Computed values

| Crystal | Space group | Case | Functional | Result |
|---|---|---|---|---|
| Hf6C3N2O | P-1 | neutral Hf vacancy (next to 3 C and 3 N), 36-atom cell | HSE06 | density of states within about 0.4 eV of the Fermi level 0.174 states/eV per atom |
| cubic CuPtSb | F-43m, no. 216 | neutral vacancy on the Pt sublattice, 24-atom cell | vdW-DF-C09 | density of states within about 0.4 eV of the Fermi level 0.492 states/eV per atom |
| trigonal ordered NbWS3.5Te0.5 | P3m1, no. 156 | neutral Te-on-S antisite (site 1 of 7), 36-atom cell | HSE06+D3(BJ) | density of states within about 0.4 eV of the Fermi level 0.376 states/eV per atom |
| cubic Nb6FeSn | Pm-3, no. 200 | Pb-for-Sn substitution, 1 in 4 | LDA | density of states within about 0.4 eV of the Fermi level 1.100 states/eV per atom; spin polarisation near the Fermi level 0.79 %; net spin moment of the cell 0.147 μB; largest spin moment on one atom 0.057 μB |